Simulation summary

(001)-oriented monoclinic HfO₂ after surface hydroxylation (7.6 × 10¹⁴ OH/cm² in bridging sites), surface Hf atom (bonded to 6 O, and to O of the adsorbate; 1.1 Å below the adsorbate-free surface's top heavy atom) beside the adsorbed product of the step O-HfCl3* + H2O → O-HfCl2(OH)* + HCl (earlier: HfCl4 binds at O-H and loses Cl as HCl), adsorbed at an areal density of 0.95/nm² by r2SCAN ΔSCF on r2SCAN+rVV10 geometries (remark: its lab check passed, but had no case like this; the product may have lower forms; less sure for a transition metal in a compound) -> Hf 4f7/2 binding energy shift relative to the substrate peak 0.26 eV, Hf 4f7/2 core-level shift excluding final-state screening, relative to the same line of the substrate 0.07 eV, final-state contribution to the Hf 4f7/2 core-level shift relative to the substrate peak 0.19 eV